Compound & Case & Theory & Remark & Enthalpy at 298 K with respect to the infinitely separated reactants [kJ mol⁻¹] \\
\hline
pre-reactive complex for the protonolysis reaction MoO(NH$_{2}$)$_{2}$Cl$_{2}$ + NH$_{3}$ → MoO(NH$_{2}$)$_{3}$Cl + HCl in the gas phase & spin-zero state & PBE0-D3(BJ)//ωB97X-D3(BJ) & not checked against measurements & -63.4 \\
product complex (PC) of the gas-phase protolysis reaction PtF$_{6}$ + CH$_{3}$CH(CH$_{3}$)OH → Pt(CH$_{3}$CH(CH$_{3}$)O)F$_{5}$ + HF & triplet state & PBE0-D3(BJ)//ωB97X-D3(BJ) & not checked against measurements; strong spin-orbit coupling is left out & -179.2 \\
the reactant complex of the gas-phase abstraction Ni(Me-amd)2 + H → Ni(CH3NC(CH3)NCH2)(Me-amd) + H2 & doublet; Me-amd: N,N'-dimethylacetamidinate & ωB97M-V//ωB97X-D3(BJ) & not checked against measurements & -104.9 \\
the reactant complex of the gas-phase ligand exchange Rh(Me-amd)(CO)2 + Zn(C2H5)2 → Rh(C2H5)(CO)2 + Zn(Me-amd)(C2H5) & singlet; Me-amd: N,N'-dimethylacetamidinate & PBE0-D3(BJ)//ωB97X-D3(BJ) & not checked against measurements & -42.5 \\
product complex formed when Sc(N(CH$_{3}$)$_{2}$)3 is silylated by SiH$_{4}$ in the gas phase to Sc(N(CH$_{3}$)$_{2}$)2(SiH$_{3}$) and HN(CH$_{3}$)$_{2}$ & spin-zero state & r²SCAN-D4//ωB97X-D3(BJ) & not checked against measurements & -39.2 \\
reactant complex of the gas-phase abstraction Cu(P(CH3)3)Cp + H → Cu(P(CH2)(CH3)2)Cp + H2 & doublet state & PW6B95-D3(BJ)//ωB97X-D3(BJ) & not checked against measurements & -94.8 \\
the reactant complex of the gas-phase oxidative addition Rh(C2H4)2(acac) + PH3 → RhH(C2H4)2(acac)(PH2) & singlet; acac: acetylacetonate & PW6B95-D3(BJ)//ωB97X-D3(BJ) & not checked against measurements & -32.8 \\
product complex of the gas-phase ligand exchange Hf(N(CH3)2)4 + Al(CH3)2Cl → Hf(N(CH3)2)3Cl + Al(N(CH3)2)(CH3)2 & spin-zero state & r²SCAN-D4//ωB97X-D3(BJ) & not checked against measurements & -206.5 \\
reactant complex of the gas-phase protolysis TaH3Cp2 + CH3CH2OH → TaH2(CH3CH2O)Cp2 + H2 & spin-zero state & r²SCAN-D4//ωB97X-D3(BJ) & not checked against measurements & -27.2 \\
the product complex of the gas-phase protolysis Rh(EtCp)(chd) + HI → Rh(chd)I + EtCpH & singlet; EtCpH: 1-ethylcyclopentadiene, chd: 1,3-cyclohexadiene & PW6B95-D3(BJ)//ωB97X-D3(BJ) & not checked against measurements & -49.6 \\
pre-reactive complex of the abstraction RhH(PF$_{3}$)$_{4}$ + NH$_{2}$ → Rh(PF$_{3}$)$_{4}$ + NH$_{3}$ in the gas phase & doublet state & PW6B95-D3(BJ)//ωB97X-D3(BJ) & not checked against measurements & -7.3 \\
intermediate of the gas-phase reaction Hf(CH3O)(MeCp)2(CH3) + HOSiH2OSiH2OH → Hf(OSiH2OSiH2OH)(CH3O)(MeCp)(CH3) + MeCpH & singlet, whose only reacting bonds are the old H-O and the new H-C; path: direct proton transfer from the second OH; second reactant: a molecular model of a pair of neighbouring silanols; surface modeled: silica; MeCpH: 1-methylcyclopentadiene & PW6B95-D3(BJ)//ωB97X-D3(BJ) & not checked against measurements & -59.7 \\
initial complex formed between RhCl(PF3)2 and H2O2 in the gas phase before protolytic cleavage to Rh(OOH)(PF3)2 and HCl & singlet state & r²SCAN-D4//ωB97X-D3(BJ) & not checked against measurements & -104.0 \\
initial complex formed between Nb(OH)2Cl3 and H2O in the gas phase before protolytic cleavage to Nb(OH)3Cl2 and HCl & singlet state & r²SCAN-D4//ωB97X-D3(BJ) & not checked against measurements & -61.0 \\
reaction intermediate of CuI + CH$_{4}$ → CuH(CH$_{3}$)I (oxidative addition, gas phase) & in the singlet state, with the new bonds and those yet to be cleaved & r²SCAN-D4//ωB97X-D3(BJ) & not checked against measurements & -73.2 \\
encounter complex of Ta(CH$_{3}$)$_{3}$Cl$_{2}$ and CH$_{3}$C(O)OH in the gas-phase protolysis yielding Ta(CH$_{3}$C(O)O)(CH$_{3}$)$_{2}$Cl$_{2}$ and CH$_{4}$ & spin-zero state & PBE0-D3(BJ)//ωB97X-D3(BJ) & not checked against measurements & -38.3 \\